Simulation summary

Within r2SCAN, VH₂ (Fm-3m, #225) (constrained to the NbH₂ lattice) is found to have a DOS near E_F (about ±0.2 eV) of 0.392 states/eV per atom, a mean Fermi speed of 3.697 10⁵ m/s, a spin polarisation in the vicinity of the Fermi level of 28.44 % and a maximum local spin moment of 1.713 μB.
LaC₂ (I4/mmm, #139) (constrained to the CaC₂ lattice) was studied in r2SCAN, where its DOS near E_F (about ±0.2 eV) equals 0.294 states/eV per atom and its mean Fermi speed equals 8.053 10⁵ m/s.
Within PBE, WCo₂Al (P4/mmm, #123) is found to have a DOS near E_F (about ±0.2 eV) of 0.446 states/eV per atom and a mean Fermi speed of 3.927 10⁵ m/s.
Within SCAN, MoZrTiN₃ (I4mm, #107) (constrained to the HfZrTiN₃ lattice) is found to have a DOS near E_F (about ±0.2 eV) of 0.450 states/eV per atom.
Within WC, Pd₂CuSb (P3m1, #156) is found to have a DOS near E_F (about ±0.2 eV) of 0.454 states/eV per atom and a mean Fermi speed of 5.228 10⁵ m/s.
AlB2-type TiB2 (P6/mmm) (+1.2% uniaxial strain along [1-100]) was studied in PBE, where its DOS near E_F (about ±0.2 eV) equals 0.123 states/eV per atom.
CaRh₂P₂ (I4/mmm, #139) (constrained to the BaRh₂P₂ lattice) was studied in PBEsol, where its DOS near E_F (about ±0.2 eV) equals 0.557 states/eV per atom, its directionally averaged bare plasma frequency equals 4.210 eV, its free-carrier plasma energy in the ab plane equals 4.132 eV, its ω_p ∥ c equals 4.363 eV, its mean ρ_0 × λ over crystal directions equals 14.68 10⁻¹⁶ Ω m² and its basal-plane resistivity scaling figure of merit (ρ_0λ) equals 14.66 10⁻¹⁶ Ω m².
Within LDA, BaAu₂ (P6/mmm, #191) (biaxial ε_∥ = +1%, (10-10) plane) is found to have a DOS near E_F (about ±0.2 eV) of 0.338 states/eV per atom and a mean Fermi speed of 6.070 10⁵ m/s.